amorphous HfO2 film surface with an areal OH density of 6.7/nm², reaction CoCp(CO)2 → Co(C5H5)(CO)* + CO (CoCp(CO)2 = dicarbonyl(cyclopentadienyl)cobalt), supercell area 1.19 nm², p_gas = 10 Pa
functional: transition-state theory on HSE06-D3(BJ)//r²SCAN+rVV10
remark: not checked against measurements; one patch of a glass that a learned potential made; other bonds change too
Ea for desorption of the gaseous product (Arrhenius, 250 °C): 0.18 eV
decadic logarithm of the rate constant for release of the gaseous product from the surface in s⁻¹ at 250 °C: 12.9

clean TiN(100) surface, reaction Ru(EtCp)2 → C14H17Ru* + H* (by C-H scission, on the surface's metal atoms; Ru(EtCp)2 = bis(ethylcyclopentadienyl)ruthenium) at a full inhibitor layer of octylphosphonic acid (bound by OctPO3H2 → PC8H18O3* + ½ H2; 5.0 per nm²), supercell area 1.78 nm², p_gas = 10 Pa
functional: transition-state theory on r²SCAN+rVV10
remark: not checked against measurements; from a constrained structure, not a true saddle; its electronic state is in doubt; with estimated vibrations
Arrhenius parameter Ea for the rate constant from the adsorbed state at 250 °C: 3.19 eV
log10 of the first-order pre-exponential factor for reaction of the adsorbed species in s⁻¹ at 250 °C: 13.5
log k (base 10, k in s⁻¹) for the surface reaction from the adsorbed state at 250 °C: -17.3

Mo(110), with half a layer of O in threefold hollows (2×1), MoCl5 adsorbed on a full inhibitor layer of (dimethylamino)trimethylsilane (bound by SiMe3(NMe2) → SiC3H9* + C2H6N*; 1.1 per nm²), 1.82 nm² cell, gas at 10 Pa
functional: transition-state theory on rev-vdW-DF2//r²SCAN+rVV10
remark: not checked against measurements; with estimated vibrations
log10 of the equilibrium fractional coverage by the intact molecule at 400 °C, ignoring reactions: 0.0

native-oxide model for ruthenium consisting of a disordered RuO2 layer on Ru(0001) with 3.8 OH per square nanometre, reaction O-H* + Ru(tmm)(CO)3 → O-Ru(CO)3(tmm·H)* (Ru(tmm)(CO)3 = tricarbonyl(trimethylenemethane)ruthenium) at a full inhibitor layer of acetylacetone (enol) (bound by Hacac + OH* → C5H7O2* + H2O; 2.5 per nm²), slab cell with a surface area of 1.57 nm²
functional: r²SCAN+rVV10
remark: not checked against measurements; one patch of a glass that a learned potential made
apparent barrier (transition state vs. separated reactants): 0.92 eV
ETS − EIS, with the adsorbed state as initial state (IS): 1.90 eV
shift of the transition-state energy by the inhibitor, inhibited less uninhibited surface, each at its best site: 1.01 eV
reaction energy to the adsorbed products, relative to the separated reactants: 0.06 eV

bare copper(111), dicarbonyl(cyclopentadienyl)(ethyl)ruthenium adsorbed on a full inhibitor layer of butanethiol (bound by BuSH → C4H9S* + ½ H2; 6.1 per nm²), supercell area 1.48 nm², p_gas = 10 Pa
functional: transition-state theory on rev-vdW-DF2//r²SCAN+rVV10
remark: not checked against measurements; with estimated vibrations
log10 of the equilibrium fractional coverage by the intact molecule at 250 °C, ignoring reactions: -11.4

bare tungsten(110), reaction AlEt3 → AlEt2* + Et* (AlEt3 = triethylaluminium) at a full inhibitor layer of aniline (bound by aniline → C6H6N* + ½ H2; 2.7 per nm²), supercell area 1.48 nm², p_gas = 10 Pa
functional: transition-state theory on optB88-vdW//r²SCAN+rVV10
remark: not checked against measurements; an unconfirmed saddle; the product can fall back, so it assumes a further step that takes 1 s; with estimated vibrations
lg(r_net / s⁻¹) per site, competing pathways excluded, T = 150 °C: -24.3
lg(r_net / s⁻¹) per site, competing pathways excluded, T = 250 °C: -22.0
lg(r_net / s⁻¹) per site, competing pathways excluded, T = 350 °C: -20.9

adsorbate-free amorphous Al2O3, tricarbonyl(trimethylenemethane)ruthenium adsorbed, slab cell with a surface area of 1.11 nm²
functional: transition-state theory on r²SCAN+rVV10
remark: one patch of a glass that a learned potential made; the adsorbed molecule has a nearly broken bond
Ea(molecular desorption, 250 °C) in the Arrhenius rate law: 1.30 eV
base-10 logarithm of the Arrhenius A factor for non-dissociative desorption in s⁻¹ at 250 °C: 18.1
lg(k_des/s⁻¹), molecular desorption, T = 150 °C: 2.7
lg(k_des/s⁻¹), molecular desorption, T = 250 °C: 5.7
lg(k_des/s⁻¹), molecular desorption, T = 350 °C: 7.6
lg(k_des/s⁻¹), molecular desorption, T = 450 °C: 9.1

bare ruthenium(0001), bis(acetylacetonato)dicarbonylruthenium adsorbed on a full inhibitor layer of acetylacetone (enol) (bound by Hacac → C5H7O2* + ½ H2; 2.5 per nm²), slab cell with a surface area of 1.57 nm²
functional: transition-state theory on r²SCAN+rVV10
remark: not checked against measurements; the adsorbed precursor has a lower state, perhaps behind a barrier; the inhibitors move aside, over an unknown barrier; with estimated vibrations
Ea(molecular desorption, 250 °C) in the Arrhenius rate law: 1.30 eV
base-10 logarithm of the Arrhenius A factor for non-dissociative desorption in s⁻¹ at 250 °C: 20.4
lg(k_des/s⁻¹), molecular desorption, T = 150 °C: 4.9
lg(k_des/s⁻¹), molecular desorption, T = 250 °C: 7.8
lg(k_des/s⁻¹), molecular desorption, T = 350 °C: 9.8

amorphous SiO2 film surface with an areal OH density of 4.1/nm², reaction CoCp(CO)2 → Co(C5H5)(CO)* + CO (CoCp(CO)2 = dicarbonyl(cyclopentadienyl)cobalt) at a full inhibitor layer of (dimethylamino)trimethylsilane (bound by SiMe3(NMe2) + H* → SiC3H9* + C2H7N; 2.8 per nm²), less one molecule per cell,, supercell area 1.45 nm², p_gas = 10 Pa
functional: transition-state theory on ωB97M-V//r²SCAN+rVV10
remark: not checked against measurements; its electronic state is in doubt; no saddle was found; one patch of a glass that a learned potential made; the products lie above the transition state; the slab has a lower form; with estimated vibrations
log10 of the reaction probability at 250 °C: -12.9

amorphous Si3N4 with 4.3 F and 4.3 NH per nm², reaction N-H* + Ru(PhEt)(Et-chd) → N-Ru(PhEt)(Et-chd·H)* (Ru(PhEt)(Et-chd) = (1-ethyl-1,4-cyclohexadiene)(ethylbenzene)ruthenium), 1.16 nm² cell
functional: HSE06-D3(BJ)//r²SCAN+rVV10
remark: not checked against measurements; its edge-sharing tetrahedra may be unusually reactive; one patch of a glass that a learned potential made; the path runs on past a lower product; the slab has a lower form
reaction energy to the adsorbed products, relative to the separated reactants: 0.18 eV

Si(100)-(2×1) with Cl-Si-Si-Cl surface dimers (one Cl per dimer atom), reaction SnCl4 → SnCl3* + Cl* (opening one of the surface's Si-Si bonds), slab cell with a surface area of 1.18 nm²
functional: r²SCAN+rVV10
remark: this method missed its lab check on barriers; an approximate top, which may be no true saddle; its electronic state is in doubt
ETS − EIS, with the adsorbed state as initial state (IS): 2.04 eV
apparent barrier (transition state vs. separated reactants): 1.71 eV

clean TiC(100) surface, reaction RuO4 → RuO2* + O* + O*, slab cell with a surface area of 1.21 nm²
functional: rev-vdW-DF2//r²SCAN+rVV10
remark: not checked against measurements; the path was followed in a higher electronic state
reaction energy to the adsorbed products, relative to the separated reactants: -5.21 eV